Computed values

HfRhAs, (101̄0)-oriented film, ~11 Å thick, indexed on the ordered crystal's axes, outermost Hf replaced by Ti by DFT-PBEsol → theoretical energy gap 0.00 eV
MgZrSb, (100)-oriented film, ~11 Å thick, indexed on the ordered crystal's axes, outermost Mg replaced by Cd by DFT-r2SCAN → density of states within about 0.2 eV of the Fermi energy 0.392 states/eV per atom